formula, symmetry, theory, result
Ti2TaNb3Mn6, I4mm, PBEsol, ρ_calc 9.090 g/cm³; mean nearest-neighbour distance 2.590 Å; lattice parameter along the a axis 4.243 Å; lattice parameter c 17.96 Å; mean separation ⟨d⟩ between niobium and its 8 closest neighbors 2.602 Å; mean separation ⟨d⟩ between tantalum and its 8 closest neighbors 2.602 Å
Ag2In2Te3S, C2, r²SCAN, ρ_calc 5.687 g/cm³; mean nearest-neighbour distance 2.632 Å; lattice parameter along the a axis 13.85 Å; b 6.393 Å; lattice parameter c 6.320 Å; lattice angle β of the conventional cell 116.1 deg